Simulation summary

Task: estimate the r²SCAN result for hexagonal Al4Ho3Pt2 (space group No. 174).
Answer: ΔHf -1.02 eV atom⁻¹

Task: estimate the r2SCAN+rVV10 with HSE06 band edges result for α-CaF2(111) deposited on CaFe2O4-type SrY2O4(100), coincidence cell 2.
Answer: valence band offset ΔEv (positive if lower in the substrate) -4.26 eV and conduction band offset ΔEc (positive if lower in the substrate) -0.0656 eV

Task: estimate the r2SCAN+rVV10 with HSE06 band edges result for hexagonal MoS2(0001) deposited on hexagonal ZnO(0001)A.
Answer: valence band offset ΔEv (positive if lower in the substrate) 0.0283 eV and conduction band offset ΔEc (positive if lower in the substrate) -1.05 eV

Q: What does r2SCAN+rVV10 with HSE06 band edges give for rhombohedral InF3(01-12) deposited on hexagonal perovskite Ba5Nb4O15(0001)?
A: The valence band offset ΔEv (positive if lower in the substrate) is -4.89 eV and the conduction band offset ΔEc (positive if lower in the substrate) is -2.55 eV.

Task: estimate the r²SCAN result for YRu2Si2 (space group I4/mmm).
Answer: ΔHf -0.97 eV atom⁻¹

Task: estimate the r2SCAN+rVV10 result for a tetragonal Ta2Ni(101)/cubic CaS(100) stack (remark: this method failed a lab check: work of separation).
Answer: work of separation W_sep 1.56 J/m2

Q: What does r2SCAN+rVV10 with HSE06 band edges give for Fm-3m Li2S(110) on F-43m InP(110)?
A: The valence band offset ΔEv (positive if lower in the substrate) is -1.70 eV and the conduction band offset ΔEc (positive if lower in the substrate) is 1.24 eV.

Task: estimate the r2SCAN+rVV10 with HSE06 band edges result for Fm-3m SnTe(100) on Fm-3m NaI(100).
Answer: valence band offset ΔEv (positive if lower in the substrate) 2.40 eV and conduction band offset ΔEc (positive if lower in the substrate) -1.81 eV

Task: estimate the r²SCAN result for TiRe (space group Pm-3m).
Answer: total magnetic moment per atom 0.00 μB per atom

Task: estimate the r2SCAN+rVV10 result for P63/mmc Ti3Al(0001) on F-43m GaAs(110).
Answer: shortest nearest-neighbour distance across the interface 2.50 Å and potential step due to the interface dipole 0.0594 eV

Q: What does r2SCAN+rVV10 give for a cubic AlP(110)/rhombohedral ZnSnF6(01-12) stack, coincidence cell 2?
A: The work of separation W_sep is 1.03 J/m2, the shortest nearest-neighbour distance across the interface is 1.79 Å and the potential step due to the interface dipole is -1.59 eV.

Q: What does r2SCAN+rVV10 with HSE06 band edges give for Fm-3m K2S(110) on P21/c As2Se3(010)?
A: The valence band offset ΔEv (positive if lower in the substrate) is -0.511 eV and the conduction band offset ΔEc (positive if lower in the substrate) is 0.880 eV.

Q: What does r2SCAN+rVV10 with HSE06 band edges give for Fm-3m CaF2(111) on P63/mmc MoTe2(0001)?
A: The valence band offset ΔEv (positive if lower in the substrate) is -4.12 eV and the conduction band offset ΔEc (positive if lower in the substrate) is 4.16 eV.

Q: What does r2SCAN+rVV10 with HSE06 band edges give for the Au(111)–rhombohedral perovskite-structured LaAlO3(10−10) interface?
A: The barrier height ΦBn is 2.43 eV.

Task: estimate the r2SCAN+rVV10 result for Fm-3m Ag(111) on Fm-3m Ni(100), fit 3.
Answer: work of separation W_sep 3.13 J/m2, shortest nearest-neighbour distance across the interface 2.59 Å and contact potential difference Φ(film) − Φ(substrate) -0.528 eV

Q: What does r2SCAN with HSE06 band edges give for Ni3Si deposited on Si(111)?
A: The barrier height ΦBn is 0.601 eV and the barrier height ΦBp is 0.518 eV.

Q: What does r2SCAN+rVV10 with HSE06 band edges give for R-3c Ni3C(01-12) on Pmc21 AlGaN2(010) [wurtzite (10-10)] (remark: this method failed a lab check: a barrier's change between two metals on one substrate)?
A: The barrier height ΦBn is 2.08 eV and the barrier height ΦBp is 2.31 eV.

Task: estimate the a dielectric-dependent hybrid + spin-orbit coupling result for a NaSbO3/PbTiO3 heterostructure on a (001) LSAT substrate.
Answer: valence band offset ΔEv (positive if lower in the second layer) -2.21 eV, calculated bandgap of the first layer 3.64 eV and calculated bandgap of the second layer 2.30 eV

Task: estimate the r²SCAN result for rhombohedral Cu2Mg3S4 (space group No. 166).
Answer: D_calc 3.69 g/cc, decomposition energy ΔEd (compound minus competing phases) 36 meV per atom and E_coh 3.91 eV atom⁻¹

Q: What does r2SCAN+rVV10 with HSE06 band edges give for cubic CaS(100) deposited on rhombohedral Sr2NI(0001)?
A: The valence band offset ΔEv (positive if lower in the substrate) is 0.734 eV and the conduction band offset ΔEc (positive if lower in the substrate) is 1.33 eV.

Q: What does r2SCAN+rVV10 with HSE06 band edges give for I-42d ZnSnP2(110) on F-43m ZnSe(110)?
A: The valence band offset ΔEv (positive if lower in the substrate) is 0.539 eV and the conduction band offset ΔEc (positive if lower in the substrate) is -0.0861 eV.

Q: What does r2SCAN+rVV10 with HSE06 band edges give for tetragonal ScPO4(100) deposited on cubic Si(111)?
A: The valence band offset ΔEv (positive if lower in the substrate) is -4.89 eV and the conduction band offset ΔEc (positive if lower in the substrate) is 0.704 eV.

Task: estimate the r2SCAN+rVV10 result for a cubic ZnTe(111)A/trigonal CaMg2As2(0001) stack, coincidence cell 3.
Answer: shortest nearest-neighbour distance across the interface 2.60 Å

Task: estimate the r2SCAN+rVV10 result for a cubic BP(110)/tetragonal SnO2(100) stack, coincidence cell 3.
Answer: work of separation W_sep 2.76 J/m2, shortest nearest-neighbour distance across the interface 1.39 Å and potential step due to the interface dipole -0.462 eV

Q: What does r2SCAN+rVV10 with HSE06 band edges give for tetragonal SnO2(101) deposited on rhombohedral LiRhO2(10-14)?
A: The valence band offset ΔEv (positive if lower in the substrate) is -1.53 eV and the conduction band offset ΔEc (positive if lower in the substrate) is -2.06 eV.

Task: estimate the r2SCAN with HSE06 band edges result for Zr3Si2 on Si(001).
Answer: barrier height ΦBn 0.184 eV and barrier height ΦBp 0.935 eV

Q: What does r²SCAN give for tetragonal BeW2 (space group No. 140)?
A: The modulus of elasticity in shear is 171 GPa and the Young modulus is 426 GPa.

Task: estimate the r2SCAN+rVV10 with HSE06 band edges result for the cubic Fe(110)/antifluorite K2Te(110) interface (remark: this method failed a lab check: a barrier's change between two metals on one substrate).
Answer: barrier height ΦBn 0.429 eV and barrier height ΦBp 2.35 eV

Task: estimate the r²SCAN result for a-Ti0.9Y0.1O1.95 on a 4H-SiC substrate (remark: a learned potential made the glass).
Answer: insulator density 3.67 g/cc and electronic contribution to the insulator's dielectric constant 4.75

Task: estimate the a dielectric-dependent hybrid + spin-orbit coupling result for NaNbO3/LaAlO3 on LaAlO3(001) (remark: this method failed a lab check: barrier for electrons).
Answer: conduction band offset ΔEc (positive if lower in the first layer) 2.24 eV

Task: estimate the HSE06 + spin-orbit coupling result for a ZnSe/Hg0.25Zn0.75S0.5Se0.5 heterostructure on a (001) GaAs substrate.
Answer: conduction band offset ΔEc (positive if lower in the first layer) -0.556 eV, valence band offset ΔEv (positive if lower in the second layer) 0.0867 eV, calculated bandgap of the first layer 2.32 eV and calculated bandgap of the second layer 1.85 eV

Task: estimate the r2SCAN+rVV10 result for Fd-3m NdPt2(111) on P63mc AlN(11-20) (remark: this method failed a lab check: work of separation).
Answer: work of separation W_sep 2.12 J/m2